Computed values

At the r²SCAN+U, at the excited state's structure level, La3Si6N11 (P4bm) (site: La1) shows an energy depth of the 5d state of trivalent cerium below the conduction-band edge of 0.64 eV.
At the r²SCAN+U, at the excited state's structure level, lithium strontium orthosilicate (P3121) shows an energy depth of the 5d state of trivalent cerium below the conduction-band edge of 1.36 eV.